Calculated properties

When one triplet O2 molecule in low-density SiO₂ glass (single-cell bottleneck, ring: 9 Si + 9 O, centre to nearest atom of unperturbed glass: 2.63 Å, shortest contact: O–O 2.74 Å) is calculated with r²SCAN+rVV10 (remark: not checked against measurements; the glass is a bond-switching model; the search can miss sites where the gas takes an electron or reacts), the barrier to permeation (highest point of the easiest path through the glass, relative to the free gas) is -0.12 eV, the barrier to diffusion (highest point of the easiest path through the glass, relative to the lowest site) is 0.13 eV and the zero-point correction to the barrier to permeation is 0.02 eV.
When one He atom in organosilicate glass (SiCOH) with two methyl groups to three Si (modelled as Si27C18O45H54) (at one cell's bottleneck, centred 2.15 Å from the nearest atom of the undisturbed glass, closest contact He to H 2.47 Å) is calculated with rev-vdW-DF2 on r²SCAN+rVV10 geometries (remark: not checked against measurements; the glass is a bond-switching model; the gas only turns or shifts at the saddle; a lower path may be missing), the barrier to permeation (highest point of the easiest path through the glass, relative to the free gas) is 0.04 eV and the barrier to diffusion (highest point of the easiest path through the glass, relative to the lowest site) is 0.10 eV.